Simulation summary

| Crystal | Case | Theory | Remark | Result |
|---|---|---|---|---|
| H-covered Si(100)-p(2×1) with all dimers doubly occupied (one H per dimer Si) | Si atom (in Cl3Si; bonded to 3 Cl, and to Si of the surface) of the adsorbed product of the step Si-H* + SiCl4 → Si-SiCl3* + HCl, adsorbed at an areal density of 0.85/nm² | r2SCAN+rVV10 | the product may have lower forms | bond length Si-Cl 2.05 Å; bond length Si-Si (to the surface) 2.32 Å; height above the adsorbate-free surface's top heavy atom 2.2 Å |
| bare RuAl (110) substrate | Si atom (bonded to 2 Cl, and to 2 Ru of the surface) of intact adsorbed SiCl2, adsorbed at an areal density of 1.00/nm² | r2SCAN+rVV10 | at best metastable, as a reacted form is lower | bond length Si-Cl 2.10 Å; bond length Si-Ru (to the surface) 2.35 Å; height above the adsorbate-free surface's top heavy atom 1.8 Å |